DFT results

## polar orthorhombic (Pca21) ZrO2 with Si on 6.25% of the cation sites and uncompensated vacancies on 1.56% of the O sites, stress-free, one quasi-random Zr30Si2O63 cell, single domain, axis 1 the long one and 3 along the polarization as counted from fluorite
PBEsol results
remark: not checked against measurements
piezoelectric stress coefficient e33: -1.52 C/m2
piezoelectric stress coefficient e31: -1.29 C/m2
piezoelectric stress coefficient e32: -1.31 C/m2
piezoelectric stress coefficient e15: -0.20 C/m2
piezoelectric stress coefficient e24: 0.85 C/m2

## polar orthorhombic (Pca21) Hf0.5Zr0.5O2 with Ti on 6.25% of the cation sites, (001) film at +1% biaxial strain, one quasi-random Hf15Zr15Ti2O64 cell, single domain, axis 1 the long one and 3 along the polarization as counted from fluorite
LDA results
remark: not checked against measurements
piezoelectric stress coefficient e33: -2.16 C/m2
piezoelectric stress coefficient e31: -2.44 C/m2
piezoelectric stress coefficient e32: -1.99 C/m2
piezoelectric stress coefficient e15: -0.48 C/m2
piezoelectric stress coefficient e24: 0.66 C/m2

## Zn/Ti co-substituted wurtzite AlN with cation-site fractions of 8.33% Zn and 8.33% Ti, zero stress, one Al₄₀Zn₄Ti₄N₄₈ special quasirandom structure (SQS), single-domain
r2SCAN+rVV10 results
remark: not checked against measurements
piezoelectric stress coefficient e33: 1.74 C/m2
piezoelectric stress coefficient e31: -0.59 C/m2
piezoelectric stress coefficient e15: -0.27 C/m2
e31,eff of a substrate-clamped thin film: -1.20 C/m2

## polar orthorhombic (Pca21) ZrO2 with Y on 6.25% of the cation sites and compensating vacancies on 1.56% of the O sites, with the dopants filling adjacent cation planes in turn, normal to the polar phase's b axis, stress-free, Zr30Y2O63 cell, single domain, axis 1 the long one and 3 along the polarization as counted from fluorite
PBEsol results
remark: not checked against measurements
piezoelectric stress coefficient e33: -1.59 C/m2
piezoelectric stress coefficient e31: -1.32 C/m2
piezoelectric stress coefficient e32: -1.80 C/m2
piezoelectric stress coefficient e15: -0.21 C/m2
piezoelectric stress coefficient e24: 0.75 C/m2

## polar Pca2₁ phase of HfO₂ with 6.25 cat.% Ce, (001)-oriented film, ε = -1% (biaxial), one Hf₃₀Ce₂O₆₄ special quasirandom structure, monodomain, x1 along the long cell axis, x3 along P referenced to fluorite
r²SCAN results
remark: not checked against measurements
piezoelectric stress coefficient e33: -1.04 C/m2
piezoelectric stress coefficient e31: -1.34 C/m2
piezoelectric stress coefficient e32: -1.41 C/m2
piezoelectric stress coefficient e15: -0.13 C/m2
piezoelectric stress coefficient e24: 0.70 C/m2

## Al-doped polar orthorhombic HfO₂ (Pca2₁) with Al on 12.5% of cation sites and charge-compensating vacancies on 3.12% of O sites, (001)-oriented film, ε = 0% (biaxial), one Hf₂₈Al₄O₆₂ special quasirandom structure, monodomain, x1 along the long cell axis, x3 along P referenced to fluorite
r2SCAN+rVV10 results
remark: not checked against measurements; a more distorted form of the stress-free polar phase is lower
piezoelectric stress coefficient e33: -2.47 C/m2
piezoelectric stress coefficient e31: -2.40 C/m2
piezoelectric stress coefficient e32: -1.74 C/m2
piezoelectric stress coefficient e15: -0.22 C/m2
piezoelectric stress coefficient e24: 0.44 C/m2

## Mg/Hf co-substituted wurtzite Al₀.₆₇Sc₀.₃₃N with cation-site fractions of 2.08% Mg and 2.08% Hf, zero stress, one Al₃₀Sc₁₆HfMgN₄₈ special quasirandom structure (SQS), single-domain
PBEsol results
remark: not checked against measurements
piezoelectric stress coefficient e33: 2.81 C/m2
piezoelectric stress coefficient e31: -0.77 C/m2
piezoelectric stress coefficient e15: -0.24 C/m2
e31,eff of a substrate-clamped thin film: -2.91 C/m2

## polar orthorhombic (Pca21) ZrO2 with uncompensated vacancies on 1.56% of the O sites, (001) film at 0% biaxial strain, Zr32O63 cell, single domain, axis 1 the long one and 3 along the polarization as counted from fluorite
r²SCAN results
remark: not checked against measurements
piezoelectric stress coefficient e33: -1.65 C/m2
piezoelectric stress coefficient e31: -1.82 C/m2
piezoelectric stress coefficient e32: -1.87 C/m2
piezoelectric stress coefficient e15: -0.28 C/m2
piezoelectric stress coefficient e24: 0.73 C/m2

## o-HfO₂ (Pca2₁, polar) with 3.12% of O sites vacant and uncompensated, monodomain (111) film under +2% biaxial epitaxial strain, Hf₃₂O₆₂ cell, long axis along 1, polarization (relative to fluorite) along 3
PBEsol results
remark: not checked against measurements
piezoelectric stress coefficient e33: -1.54 C/m2
piezoelectric stress coefficient e31: -2.08 C/m2
piezoelectric stress coefficient e32: -1.53 C/m2
piezoelectric stress coefficient e15: -0.34 C/m2
piezoelectric stress coefficient e24: 0.70 C/m2

## Lu-doped wurtzite Al₀.₈₃Sc₀.₁₇N with Lu on 2.08% of cation sites, zero stress, one Al₃₉Sc₈LuN₄₈ special quasirandom structure (SQS), single-domain
PBEsol results
remark: not checked against measurements
piezoelectric stress coefficient e33: 2.04 C/m2
piezoelectric stress coefficient e31: -0.70 C/m2
piezoelectric stress coefficient e15: -0.32 C/m2
e31,eff of a substrate-clamped thin film: -1.70 C/m2

## polar orthorhombic (Pca21) HfO2 with Y on 6.25% of the cation sites and compensating vacancies on 1.56% of the O sites, with the dopants filling adjacent cation planes in turn, normal to the polar phase's c axis, stress-free, Hf30Y2O63 cell, single domain, axis 1 the long one and 3 along the polarization as counted from fluorite
PBEsol results
remark: not checked against measurements
piezoelectric stress coefficient e33: -1.29 C/m2
piezoelectric stress coefficient e31: -1.33 C/m2
piezoelectric stress coefficient e32: -1.41 C/m2
piezoelectric stress coefficient e15: -0.17 C/m2
piezoelectric stress coefficient e24: 0.66 C/m2

## wurtzite-structure AlN, film orientation (0001), biaxial strain +1%, domain state: single
r²SCAN results
remark: not checked against measurements
piezoelectric stress coefficient e33: 1.65 C/m2
piezoelectric stress coefficient e31: -0.52 C/m2
piezoelectric stress coefficient e15: -0.23 C/m2
e31,eff of a substrate-clamped thin film: -1.00 C/m2